1. monoclinic La2HfZrO7 (lanthanum hafnium zirconium oxide) (Cm, #8), at a pressure of 15 GPa: DD-PBE0 computed smallest direct gap 5.146 eV